Computed values

| Formula | Space group | Method | Magnetic moment [Bohr magnetons per atom] |
|---|---|---|---|
| MgSc6SiO12 | R-3 | r2SCAN | 0.0 |
| LaPtGe2 | #71 | r2SCAN | 0.0 |
| MgAlRhO4 | #74 | r2SCAN | 0.0 |
| Cu3Hg2Ga3Si4Te16 | P-4 | HSE06 | 0.0 |